Simulation summary

crystal	symmetry	system	method	remark	calculated E_g [eV]	experimental value
monoclinic C2H4N4	#14	-	HSE06+D3(BJ)	-	6.17	-
monoclinic Zr2Hf2Se7Te	#8	uniaxial strain ∥ [001]: +2%	r2SCAN+D3(BJ)	doubtful: the gap is so narrow that the bands may be crossed or inverted	0.09	-
TaRhGa	Pnma	on the lattice of ScRhGa	HSE06	-	0.00	-
tetragonal Co2Mg2Ge	#127	-	LDA	-	0.00	-
tetragonal Co4SrBaP8	#123	biaxially strained by +3% in the (001) plane, cell otherwise fixed	PBEsol	-	0.00	-
K2CdTiO4	I-4	+2.25% shear strain between [001] and [110]	GW (G0W0@r2SCAN)	-	4.66	-
rhombohedral CO2	#166	under an applied pressure of 1.5 GPa	DD-PBE0	-	11.75	-
tetragonal GaPd5Zr	#123	uniaxial strain ∥ [001]: +1%	HSE06	-	0.00	-
tetragonal Al2InAg3Se6	#122	-	PBEsol	-	0.62	-
tetragonal Sr2Ca2SiGe	#115	-	LDA	-	0.38	-
UAu2	Cmmm	+2% biaxial strain in the (001) plane	HSE06	-	0.00	-
tetragonal Al2Ga5Sb7	#119	uniaxial strain ∥ [001]: +1.2%	PBEsol	-	0.30	-
tetragonal Ru2Co2GeSi	#99	cell parameters taken from Co2Ni2GeSi	rev-vdW-DF2+SOC	-	0.00	-
orthorhombic SnPbS2	#38	-	optB86b-vdW	-	0.54	SnPbS2 (Pnma): optical gap 1.05 eV
rhombohedral LiH3N3C3S3Cl	#160	-	PBEsol0	-	3.39	-
2H-AgInO2	#194	-	HSE06	-	1.67	AgInO2 (α, delafossite, R-3m): band gap 1.92 eV
rhombohedral ordered Cd0.5Hg0.5Se	#166	-	HSE06	-	0.00	-
orthorhombic VS3	#63	cell parameters taken from NbS3	vdW-DF-C09	-	0.00	-
La2Co4SiGeN2	Amm2	no spin	BEEF-vdW	-	0.00	-
trigonal CoRuCaO6	#162	-	BEEF-vdW	-	0.00	-
monoclinic ordered SiS0.5Se1.5	#8	-	HSE06+D3	-	3.18	-
Pt2NiAgCo8	P2/m	-2% uniaxial strain along [010]	HISS	-	0.00	-
triclinic Au2HPSe4	#1	-	PBEsol+D3(BJ)	-	1.34	-
tetragonal Bi4Pt4Zr2Hf	#121	+3.38% [100]/[001] shear strain	HSE06	-	0.62	-
beta-GaS	-	+6.75% [11-20]/[1-100] shear strain	LC-ωPBE	-	6.82	unstrained GaS (P63/mmc): band gap 2.5 eV
V2OF5	C2	-1.2% biaxial strain in the (001) plane	PBEsol	-	0.00	-
double perovskite RuLuBa2O6	-	R-3 symmetry prior to optimization	HSE12	not the ground state	2.66	-
tetragonal Ga4AuPt3Sr2	#115	(001) biaxial strain, ε = +2%	PBEsol	-	0.00	-
stannite CdCu2SiTe4	-	biaxially strained by +2.4% in the (110) plane, cell otherwise fixed	revPBE0	-	1.75	-
trigonal ordered Sn0.375Ge0.25Si0.375	#156	under an applied pressure of 1 GPa	PBEsol	-	0.00	-
tetragonal ordered Nb0.8Ta0.2C	#87	-	HISS	-	0.00	-
monoclinic HgAg2SiSSe3	#8	-	HSE06	-	1.07	-